r2SCAN+rVV10 run on VGaAl₂ (1 1 6) surface [I4/mmm] finished: workfunction = 4.45 eV
r2SCAN run on BaMg₄Si₂ (2 2 1) surface [P4₂/mnm] finished: workfunction = 3.36 eV
r2SCAN run on Mo₃Sn (0 0 1) surface [P4/nmm] finished: workfunction = 4.72 eV
LDA run on ordered W₀.₅Mo₀.₅B (1 1 0) surface [I4₁md] finished: workfunction = 5.05 eV
r2SCAN+rVV10 run on InTa3S6 [R32], (0001) surface finished: workfunction = 4.54 eV
r2SCAN run on ScTi₂N₃ (0 1 0) surface [Immm] finished: workfunction = 2.46 eV
r2SCAN run on CsSc₄N₂Te₃ (0 0 1) surface [P4/mmm] finished: workfunction = 0.86 eV
r2SCAN+rVV10 run on YIn₂Te₄ (0001) surface [R3̄m] finished: workfunction = 3.97 eV
r2SCAN+rVV10 run on CsIr₂B₂ (0 0 1) surface [I4/mmm] finished: workfunction = 1.57 eV
PBEsol run on Cu₅Zr₁₂N₁₈ (0001) surface [P6̄2m] finished: workfunction = 5.42 eV
r2SCAN run on V₂Tc₂Si (1 0 5) surface [I4/mmm] finished: workfunction = 4.75 eV
r2SCAN run on LuCu (0 1 0) surface [Cmcm] finished: workfunction = 3.30 eV
r2SCAN run on Li₂TaO₃ (0 0 1) surface [Immm] finished: workfunction = 2.30 eV
r2SCAN run on Ti3Ru6AlSi2 [C2/m], (010) surface finished: workfunction = 4.48 eV
r2SCAN run on IrPd₆Au₂Zn₉ (1 0 0) surface [Cmmm] finished: workfunction = 4.60 eV
r2SCAN run on Zr₂Al₅Ge (1 1 1) surface [Cmmm] finished: workfunction = 4.35 eV
r2SCAN run on Ti₂Cu₂P₃ (101̄0) surface [P6₃/mmc] finished: workfunction = 4.56 eV
r2SCAN run on YNiP₂ (1 1 6) surface [I4̄m2], NM calculation finished: workfunction = 3.96 eV
r2SCAN run on Sc4Cu7Be [P-3m1], (01-12) surface finished: workfunction = 3.27 eV
r2SCAN run on ZrIr (1 1 2) surface [Pmma] finished: workfunction = 4.12 eV
r2SCAN run on HfTaAuN [P-3m1], (0001) surface finished: workfunction = 4.37 eV
r2SCAN run on Mg₂RhN₂ (1 1 0) surface [I4/mmm] finished: workfunction = 3.96 eV
r2SCAN+rVV10 run on CoZn3 [P63/mmc], (10-10) surface finished: workfunction = 4.54 eV
r2SCAN run on Cu₂Au₅ (3 1 2̄) surface [C2/c] finished: workfunction = 5.06 eV